Simulation summary

1. amorphous HfO<sub>2</sub> with 6.7 OH per 100 Å² of surface, tetrakis(ethylmethylamido)hafnium adsorbed on a full inhibitor layer of acetylacetone (enol) (bound by Hacac + OH* → C5H7O2* + H2O; 3.3 per nm²), less one molecule per cell,, surface cell area 1.19 nm²: r2SCAN+rVV10 (remark: crowded by its periodic images; one patch of a glass that a learned potential made) shortest distance from the molecule's Hf to an inhibitor's H 3.04 Å, height of the precursor's Hf above the undisturbed layer's top heavy atom 1.3 Å, net Bader charge of the adsorbed molecule 0.02 e
2. h-BN (monolayer, free-standing), defect: W_B: HSE (remark: such sites, shapes and spins missed their lab check) net spin moment (charge +2) 1 μB, distance from the W atom to its nearest neighbour, N (charge +2) 1.81 Å, Bader charge of the W atom (charge +2) 2.17 e, net spin moment (charge +1) 2 μB, distance from the W atom to its nearest neighbour, N (charge +1) 1.86 Å, Bader charge of the W atom (charge +1) 1.89 e
3. 4H-carborundum, Cl<sub>C</sub>-H<sub>i</sub> associate, 4H polytype, charge +1, spin 1/2, on the quasi-cubic site of C, about C1 symmetry, nucleus: Si with 4 C at 1.89 to 1.90 Å and 1 Si at 2.61 Å, 2.61 Å from the atom with the most spin: PBEsol on HSE06 geometries (remark: the isotropic part lacks core polarization) isotropic ²⁹Si hyperfine coupling a -32.1 MHz, axial ²⁹Si hyperfine coupling b (A∥ = a + 2b) -2.19 MHz
4. cubic scandium trialuminide (No. 221), S<sub>i</sub> center, preferred site, S with 5 neighboring Al, host Al displaced from regular lattice positions: r²SCAN (remark: rough, from a coarse k-mesh) relaxation volume 22.4 Å³